compound & space group & functional & remark & heat of formation [eV/atom] \\
\hline
ScSbSe2Te & R3m & PBEsol & doubtful: it includes the strain energy of another functional's geometry & -0.80 \\
In4PAs3 & I-42m & r2SCAN & - & -0.39 \\